{"formula": "LiZnN (110) (F-43m)/BaTiO3 (11-20) (R3m) junction, lattice match 2", "xc": "r2SCAN+rVV10 with HSE06 band edges", "valence offset (film less substrate) [eV]": 2.87, "conduction offset (film less substrate) [eV]": 1.11}
{"formula": "Ca2NI", "sg": "#194", "xc": "r2SCAN+rVV10", "density [g/cm³]": 4.09, "energy above competing phases [meV/atom]": -89, "cohesive energy [eV/atom]": 4.10}
{"formula": "Bi2Te2S (0001) (R-3m)/Ta3N5 (001) (Cmcm) interface", "xc": "r2SCAN+rVV10", "work of separation [J/m²]": 0.559, "shortest distance across [Å]": 2.98, "interface dipole [eV]": -0.306}
{"formula": "Zr2Zn2Al", "sg": "#139", "xc": "r²SCAN", "density [g/cm³]": 6.37, "energy above competing phases [meV/atom]": 91, "cohesive energy [eV/atom]": 3.94, "states at Fermi level [per eV per atom]": 0.51}